First-principles data

With r²SCAN, we obtain for Ca2RhCu3Ga4 (P-4m2) a field gradient Vzz (Ca) of 0.51 ×10²¹ V/m², a field gradient's asymmetry (Ca) of 0.26, a quadrupole coupling size (Ca) of 0.499 MHz, a highest NQR line (Ca) of 0.106 MHz, a field gradient Vzz (Rh) of -2.44 ×10²¹ V/m² and a field gradient's asymmetry (Rh) of 0.00. Calculations on Ta$_2$TeSe$_2$ (C2/m, no. 12) with r2SCAN+rVV10 yield a field gradient Vzz (Te) of -13.2 ×10²¹ V/m² and a field gradient's asymmetry (Te) of 0.93. With r2SCAN+rVV10, we obtain for LaCa$_2$SrTe$_4$ (P2/m, no. 10) a mean Bader basin volume (Sr) of 20.0 Å³, a mean Bader basin volume (Ca) of 14.9 Å³, a mean Bader basin volume (La) of 24.9 Å³ and a mean Bader basin volume (Te) of 48.1 Å³. With r2SCAN+U, we obtain for AgCo(SO4)2 (C2/m) a states at the Fermi level per eV per atom of its element (Ag 4d) of 0.28, a states at the Fermi level per eV per atom of its element (Co 3d) of 0.25, a states at the Fermi level per eV per atom of its element (S 3p) of 0.004 and a states at the Fermi level per eV per atom of its element (O 2p) of 0.065. Calculations on alpha-lithium ditellurite with r2SCAN+rVV10 yield an electron mass within layers of 4.3 m_e, an electron density of states mass of 3.3 m_e, an effective density of conduction states at 300 K of 1.5e+20 per cm³, a distance to the next conduction band of 0.03 eV, a hole mass of 5.2 m_e and a hole mass within layers of 3.7 m_e. With r2SCAN+rVV10, we obtain for monoclinic Th4SiPTe2 (P2/m) a band centre from the Fermi level (filled shells, P 3p) of -3.54 eV, an electrons per atom (filled shells, Te 5s) of 1.6, a band centre from the Fermi level (filled shells, Te 5s) of -12.36 eV, an electrons per atom (filled shells, Te 5p) of 4.3 and a band centre from the Fermi level (filled shells, Te 5p) of -4.10 eV. With r²SCAN, we obtain for Zn$_3$V$_2$Y$_4$C$_3$ (C2/c, no. 15) a resistivity times mean free path along worst axis of 55.1 ×10⁻¹⁶ Ω m². With r²SCAN, we obtain for rhombohedral boron carbide (R$\bar{3}$m, no. 166) a bulk over shear modulus of 1.24, a longitudinal sound speed of 14.0 km/s, a transverse sound speed of 8.71 km/s, a mean sound speed of 9.59 km/s, a Debye temperature of 1468 K and a minimum lattice thermal conductivity of 4.6 W/(m K). As measured, it has a longitudinal speed of sound of 13.42 km/s (ceramic, density 2.52 g/cm3), a transverse speed of sound of 8.75 km/s (ceramic, hot pressed, 97% purity, 99% dense, average of seven samples, ultrasonic pulse-echo) and a Debye temperature of 1370 K (calorimetric). Calculations on ytterbium(II) borohydride (P4$_2$/m, no. 84) with r²SCAN yield a hole mass (along c) of 26 m_e. Calculations on Pt$_2$Rh$_4$Zr$_2$B (I4/mmm, no. 139) with r²SCAN yield a mean Bader basin volume (Zr) of 12.2 Å³, a mean Bader basin volume (Rh) of 16.2 Å³, a mean Bader basin volume (Pt) of 18.6 Å³ and a mean Bader basin volume (B) of 5.4 Å³. Calculations on NiY$_6$Se$_3$S$_2$ (C2/m, no. 12) with r²SCAN yield an elastic constant (C46) of 13.0 GPa. Calculations on UAg$_5$Cl$_{12}$ (P$\bar{1}$, no. 2) with r2SCAN+rVV10 yield a volume of 24.8 Å³ per atom. Calculations on RuAgO$_3$ (Pmmm, no. 47) with r²SCAN yield a reflectance (450 nm) of 37 %, a reflectance (550 nm) of 35 %, a reflectance (633 nm) of 33 % and a reflectance (650 nm) of 34 %. Calculations on AmRbTe$_4$ (P4/nbm, no. 125) with r2SCAN+rVV10 yield a sizes of spin moments (with spin-orbit coupling, Am) of 6.13 μB and a net spin moment (with spin-orbit coupling) of 6.10 μB per formula unit. Calculations on CuPdBa$_2$P$_2$ (P$\bar{6}$m2, no. 187) with r²SCAN yield an interband ε2 (0.5 eV) of 8.5, an interband ε2 (0.75 eV) of 5.0, an interband ε2 (1 eV) of 14, an interband ε2 (1.25 eV) of 6.8, an interband ε2 (1.5 eV) of 4.7 and an interband ε2 (2 eV) of 6.9. Calculations on Ga$_9$Cu$_{11}$ (C2/m, no. 12) with r²SCAN yield a formation energy of -0.11 eV per atom. Calculations on ZrRh4Zn2Ge (P4/mmm) with r²SCAN yield an elastic constant (C11) of 295 GPa, an elastic constant (C12) of 139 GPa, an elastic constant (C13) of 173 GPa, an elastic constant (C33) of 252 GPa, an elastic constant (C44) of 85.9 GPa and an elastic constant (C66) of 109 GPa. Calculations on Hf$_3$Y$_4$O$_{12}$ (P$\bar{1}$, no. 2) with r²SCAN yield a hole mass (at 24° from [1−10]) of 5.7 m_e, a hole mass (at 12° from [011]) of 8.3 m_e and a hole mass (at 9° from [110]) of 12 m_e. With r²SCAN, we obtain for Ni$_8$Ge$_2$B$_3$ (Pmmn, no. 59) a mean Bader charge (Ni) of 0.07 e, a mean Bader charge (Ge) of 0.06 e and a mean Bader charge (B) of -0.23 e. Calculations on CrVO3 (P1) with r2SCAN+U yield an elastic constant (C45) of -1.3 GPa, an elastic constant (C46) of -3.0 GPa and an elastic constant (C56) of 2.6 GPa. Calculations on LaHf5 (P-62m) with r²SCAN yield a states at Fermi level with spin-orbit coupling of 0.87 per eV per atom and a cohesive energy with spin-orbit coupling of 5.50 eV/atom. With r2SCAN+U, we obtain for CePbTlCl$_6$ (P$\bar{3}$1c, no. 163) a formation energy of -1.90 eV per atom. With r²SCAN, we obtain for SnPtTi$_6$ (Pm$\bar{3}$, no. 200) a log moment slope with log volume of 6.41 and a hydrostatic bulk modulus of 141 GPa. With r²SCAN, we obtain for Sr2MgNi4Ge3 (P-4m2) a reflectance (450 nm) of 44 %, a reflectance (550 nm) of 54 %, a reflectance (633 nm) of 62 % and a reflectance (650 nm) of 62 %.